DFT results

Compound & Symmetry & Functional & Remark & Result & experimental value \\
\hline
Ca$_2$O$_3$V & P-3m1 & r2SCAN+DMFT at 600 K with no U on the anions & - & photon energy at which an insulator's absorption reaches 5 per μm by DMFT 3.2 eV; solar absorptance of a 200 nm film by DMFT 6.8 %; absorption coefficient at 633 nm by DMFT 0.0 per μm; reflectance at 633 nm by DMFT 13 %; gap of the paramagnet in DMFT's optics 2.2 eV & - \\
Fe9O10 & P-1 & PBEsol+DMFT at 600 K with no U on the anions & with a gap that is probably too wide & photon energy at which an insulator's absorption reaches 5 per μm by DMFT 3.5 eV; absorption coefficient at 633 nm by DMFT 0.0 per μm; reflectance at 633 nm by DMFT 12 %; solar absorptance of a 200 nm film by DMFT 4.9 % & - \\
Bi$_2$Fe$_4$O$_9$ & Pbam & PBEsol+DMFT at 600 K with no U on the anions & - & photon energy at which an insulator's absorption reaches 5 per μm by DMFT 2.6 eV; absorption coefficient at 633 nm by DMFT 1.3 per μm; reflectance at 633 nm by DMFT 16 %; gap of the paramagnet in DMFT's optics 1.6 eV; solar absorptance of an insulator's 200 nm film by DMFT 24 % & optical gap = 2.13 eV (mullite-type, powder, direct transition, calcined above 873 K, diffuse reflectance) \\
FeAsO4 & Imma & PBEsol+DMFT at 600 K with no U on the anions & - & photon energy at which an insulator's absorption reaches 5 per μm by DMFT 3.7 eV; absorption coefficient at 633 nm by DMFT 0.0 per μm; reflectance at 633 nm by DMFT 9 %; gap of the paramagnet in DMFT's optics 2.7 eV; solar absorptance of a 200 nm film by DMFT 2 % & - \\